Computed values

crystal; space group; system; functional; donor level (+1/0) above Ev [eV]; donor level (+1/0) below Ec [eV]; acceptor level (0/-1) above Ev [eV]; acceptor level (0/-1) below Ec [eV]
SnYF7; P2_1/c; fluorine vacancy defect (v(F)), atomic position 4e: 0.48, 0.23, 0.36; DD-RSH-CAM; 8.21; 3.79; 8.54; 3.46